When the initial uptake of tricarbonyl(trimethylenemethane)ruthenium with no inhibitor on bare Ru(0001) versus amorphous Si3N4 with 4.3 F and 4.3 NH per nm² (precursor pressure of 10 Pa) is calculated with transition-state theory on r²SCAN+rVV10 (no better than guessing on published processes) (remark: this method missed its lab check on sticking probabilities; first steps on ideal surfaces, not a film's selectivity; one patch of a glass that a learned potential made; the slab has a lower form; this approach missed its lab check on selectivity; uptake on Ru(0001) may be too high; uptake on fluorinated Si3N4 may be too low), the log10 of the uptake rate on Ru(0001) over that on fluorinated Si3N4 (150 °C) is 15.0.